Formula & System & Functional & Remark & Energetically favoured defect charge q throughout the energy gap of 4H-SiC [e] \\
\hline
N on C's site near the interface of nitrided SiO2 on the polar faces of 4H-SiC & 6.4 Å into the 4H-SiC from interface 1, the Si face, (0001), of 4H-SiC against nitrided SiO2 & hybrid DFT (HSE06) & one site in one model; shallow levels aren't counted & 1 \\